Task: estimate the harmonic transition-state theory on rev-vdW-DF2 result for the reaction Al(N(CH3)2)3* → Al(N(CH3)2)2* + N(CH3)2* on Al-terminated θ-CuAl2(001) precovered with 2.2 dmap per nm² (1.83 nm² cell, dmap: 1-dimethylamino-2-propoxide) (remark: this method missed its lab check on clean surfaces' barriers; the surface itself rearranges; the layer rearranges into a higher form than its reference, and a lower one may exist; any barrier to entering the layer is left out; may be too fast, as any rise to the separated fragments isn't counted).
Answer: base-10 logarithm of the reaction probability per incident gas molecule at 300 °C, if not blocked by the layer -7.4

Task: estimate the HSE06 on r²SCAN+rVV10 geometries result for polar o-ZrO₂ with 12.5% of the cations replaced by La and 3.12% of the O sites left vacant as compensation (film constrained in plane to the (111) net of the polar phase, biaxially strained by 0%, own lowest-energy orientation, alloy modeled by one Zr₂₈La₄O₆₂ SQS) (remark: not checked against measurements; the best-oriented polar phase is strongly distorted).
Answer: computed band gap Eg (counting any defect levels) 5.16 eV

Q: What does HSE06 on r²SCAN geometries give for an O atom (bonded to 2 In and 1 Ga; 2.85 Å from the defect) at an O vacancy with one H 3.4 Å away (charge -1; as H on metal; the missing O was bonded to 1 Ga and 3 Zn; the metals nearest to the vacant site are Zn at 1.5 Å, Ga at 1.6 Å, Zn at 2.8 Å, Zn at 3.3 Å and Zn at 3.4 Å) in a-In–Ga–Zn–O with cation ratio In:Ga:Zn = 1:1:2 (remark: such values missed their lab check; a learned potential made the glass; metals trap two of the electrons, and in HSE06 such forms are almost never as stable as charge +1)?
A: The ¹⁷O quadrupole coupling constant (C_Q) is 5.21 MHz.

Q: What does r²SCAN+rVV10//rev-vdW-DF2 give for the reaction NiCl2* → NiCl* + Cl* on Ni/Si-terminated NiSi(111) precovered with 5.2 I per nm² (1.16 nm² cell) (remark: this method puts whole depositions too far uphill; the layer rearranges into a higher form than its reference, and a lower one may exist; it may split as it lands)?
A: The reaction energy for separately adsorbed reactants and products is -0.63 eV.

Q: What does r²SCAN+rVV10 give for the reaction O-H* + AlMe3 → O-AlMe2* + CH4 (first ligand exchange) on OH-saturated 4H-SiC(0001) surface, one OH per top Si (simulation box cross-sectional area: 0.98 nm2) (remark: on the hexagonally stacked one of this polytype's two terraces)?
A: The E_HOMO − E_vac of the slab after the reaction step with any gaseous product removed is -6.15 eV, the slab ε_LUMO referenced to the vacuum level (after the step, any evolved gas removed) is -3.59 eV and the Δμz per cell (z outward, surface after the step minus surface before, any gaseous product removed) is -0.31 e Å.

Q: What does PBEsol on rescaled r²SCAN geometries give for a free-standing [110] nanowire (d = 1.05 nm) of cubic HfN (Fm3̄m) (24 atoms/cell, cell formula Hf₁₂N₁₂) (remark: this method missed its lab check on elements' work functions)?
A: The Φ is 3.80 eV.

Task: estimate the rev-vdW-DF2 result for the band of the O-H stretch of weakly hydrogen-bonded OH bonded to Hf and three Mg (the lower in wavenumber of 2 such; one mode per cell) at the reacting site after the step O-H* + Hf(NMe2)4 → O-Hf(NMe2)3* + HNMe2 on MgO(111) covered with bridging OH at 13.1 per square nanometre (computational cell 0.9 nm² in area) (remark: not checked against measurements; the product may have lower forms).
Answer: infrared intensity per cell for polarization perpendicular to the surface 1.0 km/mol

Task: estimate the result of a mean-field microkinetic model on optB88-vdW//rev-vdW-DF2 (worse than guessing on published processes) for thermal atomic layer deposition of nickel on Ni(111) with nickel acetylacetonate (Ni(acac)2) followed by O₃ and then H₂ (doses: 10 Pa for 2 s then 100 Pa for 10 s then 100 Pa for 10 s, with 5 s purges, acac: acetylacetonate) (remark: this model missed its lab check; the model has no sink for the precursor's carbon, so any that stays limits growth; no sign that the precursor is stable).
Answer: upper bound of the ALD temperature window, 50–400 °C scan 400 °C

Task: estimate the LDA result for a parallel bilayer of Bi2Te3 in AbCaB CaBcA stacking (site order: bottom to top, uppercase = anion) (remark: not checked against measurements).
Answer: computed band gap Eg 0.51 eV

Q: What does r²SCAN on r²SCAN+rVV10 geometries give for the reaction Si-CH3 + HBr → Si-Br + CH4 of one molecule with one Si-CH3 bond in organosilicate glass (SiCOH) with one methyl group to three Si (modelled as Si30C10O55H30) (mean over 3 typical bonds) (remark: barely checked against measurements; the glass is a bond-switching model; probably about 0.2 eV too low, to judge by coupled cluster on molecules)?
A: The reaction barrier measured from the free molecule and the empty glass is 1.99 eV and the ETS − E(lowest state of the molecule beside the bond) is 1.81 eV.

Task: estimate the DD-RSH-CAM result for a Ce(Al) center in rhombohedral AlLaO₃ (remark: not checked against measurements).
Answer: zero-phonon line energy E_ZPL for capture of a hole by the defect with charge 0 5.05 eV, Franck–Condon relaxation energy on hole trapping by the 0 charge state 1.11 eV, mean phonon energy ħω for hole capture at q = 0 91 meV, lower bound on the Huang–Rhys factor S for hole capture in charge state 0 12.3, ΔEb (classical, nonradiative hole capture, q = 0) 3.47 eV and photoluminescence peak energy for radiative recombination of a valence-band hole with the defect in charge state 0 3.93 eV

Q: What does r²SCAN on r²SCAN+rVV10 geometries give for an unsupported 8-cation-layer Hf₀.₅Zr₀.₅O₂ (100) slab cleaved from the tetragonal P42/nmc phase (cations ordered in alternating Hf and Zr planes, 1 HF added to each face of the 37 Å² surface cell, Miller indices for a 3.6 × 3.6 × 5.2 Å cell) (remark: not checked against measurements)?
A: The energy of the parent bulk crystal relative to the bulk monoclinic (P21/c) phase is 113.7 meV per cation.

Q: What does r²SCAN+rVV10 give for magnesium and tantalum co-doped tetragonal-phase Hf₀.₅Zr₀.₅O₂ (P42/nmc), at 3.12% and 6.25% of cation sites, respectively (cell and ions relaxed to zero stress, single Zr₁₅Hf₁₄Ta₂MgO₆₄ SQS cell) (remark: the tetragonal cell is distorted, and is tetragonal only on average)?
A: The ECN of Ta is 5.6, the average bond distance of Ta to its bonded neighbors is 1.991 Å, the ECN of Hf is 6.6, the average bond distance of Hf to its bonded neighbors is 2.131 Å, the ECN of Zr is 6.6 and the average bond distance of Zr to its bonded neighbors is 2.147 Å.

Q: What does r²SCAN+rVV10 give for a parallel bilayer of MoSi2N4 in AbBcBbA AbBcBbA stacking (out-of-plane pressure of 4 GPa, stacking labeled bottom to top, anions in uppercase) (remark: not checked against measurements)?
A: The energy (enthalpy) relative to AbBcBbA BcCaCcB stacking is 143.11 meV per unit cell and the vertical separation between the closest atomic planes of neighboring layers is 3.149 Å.

Q: What does PBEsol at r²SCAN's lattice give for the Vac(B)–C(N) pair in zinc-blende BN (defect charge -2, point group C3v)?
A: The average C–B bond length over 3 bonds to the defect C is 1.556 Å.

Q: What does PBEsol give for the band of the O-H stretch of hydrogen-bonded OH bonded to Si (the higher in wavenumber of 2 such; one mode per cell) at the reacting site before the step In-O-H* + HfCl4 → In-O-HfCl3* + HCl (earlier: InMe3 binds at O-H and loses Me as CH4, then H2O replaces the grafted group's Me with OH, releasing CH4 (twice)) on hydroxylated α-cristobalite SiO₂(101) (single silanols, 4.9 OH/nm²) (computational cell 1.6 nm² in area)?
A: The average interatomic distance in the bonds that stretch is 1.011 Å.

Q: What does RPBE//rev-vdW-DF2 give for CH₃CH₂OH on the Ru(0001) surface at a hexafluoroacetylacetonate precoverage of 1.3 nm⁻² (1.59 nm² cell, hfac: hexafluoroacetylacetonate) (remark: the same calculation in rev-vdW-DF2 missed its lab check on clean surfaces)?
A: The energy of adsorption (negative = exothermic) is -0.33 eV.

Q: What does r²SCAN-D4//ωB97X-D3(BJ) give for an intermediate species formed as RhF₆ and CH₃SH undergo gas-phase protonolysis to Rh(CH₃S)F₅ and HF (quartet, reactive bonds: old Rh-F and new H-F only) (remark: not checked against measurements)?
A: The ΔH_298 with respect to the isolated reactants is -129.9 kJ/mol.

Task: estimate the harmonic transition-state theory on rev-vdW-DF2 result for SiCl₃OH(ads) → SiCl₂OH(ads) + Cl(ads) on Mo₃Si(110) (Si termination, O precoverage 11.8 nm⁻²) (slab area 1.35 × 10⁻¹⁴ cm² per cell) (remark: this method missed its lab check on clean surfaces' barriers; the layer has a lower arrangement that the search missed; the surface itself rearranges).
Answer: base-10 logarithm of the reaction probability per incident gas molecule at 300 °C, if not blocked by the layer -8.5

Q: What does r2SCAN give for oxygen vacancy near the a-Al₂O₃/a-SiO₂ interface (4.7 Å from interface 1 in a-SiO₂, coordinated by 2 Si, EF at the a-Al₂O₃ VBM, chemical potential referenced to O₂ molecules) (remark: one site in one model; its rebonding leaves an atom further out short of a bond; not checked against measurements)?
A: The ΔEf, charge state +2 is 2.80 eV.

Task: estimate the HSE06 result for a Siᵢ center in monoclinic Al₇BN₈ (Cm) (ordered phase of the alloy) (remark: a lower state may be missing; the guest may have taken a host atom's site; this method missed its lab check).
Answer: highest stable charge state 4 e

Task: estimate the r2SCAN result for the Ge(Al)–C(O) pair in α-Al₂O₃ (global-minimum configuration found for each charge state) (remark: the supercell may bias an open shell's anisotropy; not checked against measurements).
Answer: lowest principal elastic dipole moment at charge 0 (positive sign: defect expands the lattice) 7.2 eV, intermediate eigenvalue of the elastic dipole tensor in charge state 0 (positive for lattice expansion) 12.3 eV and elastic dipole tensor, max. principal value (q = 0, > 0 for expansion) 14.2 eV

Q: What does HSE06 on r²SCAN geometries give for an In atom (neighbours O at 2.07, 2.12, 2.15 and 2.20 Å; nearest metal Ga at 2.94 Å; 1.98 Å from the defect) with the most spin in its sphere at an O vacancy with one H 2.8 Å away (charge 0; as H on metal; the missing O was bonded to 1 In, 1 Ga and 2 Zn; the metals nearest to the vacant site are Ga at 2.0 Å, In at 2.0 Å, Zn at 2.2 Å, Zn at 2.5 Å and In at 3.6 Å) in a-In–Ga–Zn–O with cation ratio In:Ga:Zn = 3:2:1 (remark: a learned potential made the glass; it may ionize in a larger cell; this form is never the stable one in HSE06)?
A: The integrated s spin density within the atom's PAW sphere is 0.078 electrons, the p-electron spin moment of the atom within its PAW sphere is 0.044 electrons and the d contribution to the atomic spin moment inside the PAW sphere is 0.010 electrons.

Task: estimate the HSE06 result for a S(Sb) center in tetragonal ordered Ga₀.₅Al₀.₅Sb (P4̄m2) (ordered alloy, chemical potentials referenced to the elemental phases) (remark: not checked against measurements).
Answer: formation energy with the Fermi level at midgap -0.34 eV, stable charge state q at midgap EF 1 e, energy of formation for net charge +1 with the electron chemical potential at the VBM -0.89 eV and energy of formation for net charge 0 with the electron chemical potential at the VBM 0.17 eV

Task: estimate the DD-PBE0 result for F on O's site in amorphous In-Ga-Zn oxide (In:Ga:Zn = 4:2:3) (at an O site originally bonded to In at 2.05 Å, In at 2.10 Å, In at 2.11 Å) (remark: a learned potential made the glass; not checked against measurements; one site in one model).
Answer: Fermi level, counted upwards from the conduction band minimum, at which the ion takes two electrons and parts into a neutral O vacancy and a distant ion (charge +1) 0.16 eV

Task: estimate the r2SCAN result for an extra H atom in amorphous Ta75Si25 (in one cell, at the highest saddle of the easiest endless path, with nearby atoms Ta 1.84, Ta 1.86, Ta 1.86 Å away) (remark: a learned potential made the glass).
Answer: ν_imag of H, frozen host, lowest of three modes 834 cm-1, vibrational wavenumber of H in the frozen host (intermediate of three modes) 1565 cm-1 and vibration frequency of the stiffest of the three hydrogen modes in a static host 1858 cm-1

Task: estimate the LAK on r²SCAN geometries result for an O atom (neighbours In at 2.12 Å (which has 5 O), In at 2.13 Å (5 O), In at 2.27 Å (4 O); 4.45 Å from the defect) at an O vacancy holding one H (charge 0; as H on metal; the missing O was bonded to 1 In and 3 Zn; nearest metals Zn at 1.8 Å, Zn at 2.3 Å, Zn at 2.3 Å, In at 3.1 Å and Zn at 3.6 Å) in a-In–Ga–Zn–O with cation ratio In:Ga:Zn = 2:1:2 (remark: a learned potential made the glass; this form is never the stable one in HSE06).
Answer: integrated s spin density within the atom's PAW sphere 0.008 electrons and p-electron spin moment of the atom within its PAW sphere 0.071 electrons

Task: estimate the PBEsol ΔSCF on r²SCAN+rVV10 geometries result for a surface Pt atom (bonded to H and 9 Pt, and to Si of the adsorbate; 0.1 Å above the adsorbate-free surface's top heavy atom) beside reacted SiH3(NiPr2) (split into C6H14NSi (on Pt) and 3 × H (on Pt)) on bare Pt(111) (coverage 0.94 per nm²) (remark: its lab check passed, but had no case like this; other products may be lower).
Answer: binding energy of the Pt 4f7/2 photoemission line (zero at the Fermi level, calibrated using one measured line) 71.37 eV and Pt 4f7/2 core-level shift with respect to the substrate line 0.30 eV

Task: estimate the r²SCAN+rVV10//rev-vdW-DF2 result for the reaction CO* → C* + O* on Mo(110) precovered with 2.3 acac per nm² (1.75 nm² cell, acac: acetylacetonate) (remark: not checked against measurements; the layer has a lower arrangement that the search missed).
Answer: reaction energy for separately adsorbed reactants and products -2.05 eV

Q: What does r2SCAN give for an O atom (bonded to 2 Ga and 1 Zn at 1.78 to 1.89 Å) in a-In–Ga–Zn–O with cation ratio In:Ga:Zn = 1:2:1 (defect-free, melt-quenched sample 7) (remark: such values missed their lab check; a learned potential made the glass)?
A: The ¹⁷O quadrupole coupling constant (C_Q) is 4.75 MHz and the quadrupolar asymmetry parameter ηQ is 0.67.

Task: estimate the r²SCAN+rVV10 result for a surface O atom (bonded to N of the adsorbate; 1.6 Å above the adsorbate-free surface's top heavy atom) beside reacted NF3 (split into NO (with O from the slab, with no bond to the surface) and 3 × F (on Zn)) on fluorinated wurtzite ZnO(10-10), with 11.9 F per nm² (coverage 0.75 per nm²) (remark: the surface is metastable, as it has a lower form; other products may be lower).
Answer: O–N(ads) bond length 1.09 Å

Task: estimate the r²SCAN+rVV10 result for the etch step (*Si)(*SiH)2SiF + HF(g) + NH3(g) → (*SiH)2SiF2 + *SiH + NH3(g) (HF breaking the Si-Si back bond, with NH3 as the proton's relay) on Si(110), with one H on each top Si atom (1.25 nm² cell).
Answer: bond length d_Si–F in the product for the bond formed in the reaction 1.60 Å and bond length d_Si–H in the product for the bond formed in the reaction 1.49 Å